{"formula": "rock-salt rubidium bromide", "sg": "Fm-3m", "case": "(001) biaxial strain, ε = +2%", "xc": "SevenNet-l3i5 (machine-learned potential)", "strain energy Es [meV per atom]": 2.814, "average of the two in-plane principal stresses (tension taken as positive) [GPa]": 0.485}